Simulation summary

We ran r²SCAN broken-symmetry total energies on the NV⁻ defect in cubic SiC containing 1.1% carbon-13 and 3.7% silicon-29 and found that its ES − ET is 0.20 eV.